Task: estimate the DFT-r2SCAN result for intermetallic MgIr2Zn [#12].
Answer: field gradient Vzz (Mg) -2.54 ×10²¹ V/m², field gradient's asymmetry (Mg) 0.09, quadrupole coupling size (Mg) 12.2 MHz, highest NQR line (Mg) 3.66 MHz, field gradient Vzz (Zn) -7.71 ×10²¹ V/m² and field gradient's asymmetry (Zn) 0.05

Task: estimate the DFT-r2SCAN result for CaAlTeO6 [P-31c].
Answer: field gradient Vzz (Ca) -1.39 ×10²¹ V/m², field gradient's asymmetry (Ca) 0.00, quadrupole coupling size (Ca) 1.37 MHz, highest NQR line (Ca) 0.295 MHz, field gradient Vzz (Al) 0.69 ×10²¹ V/m² and field gradient's asymmetry (Al) 0.00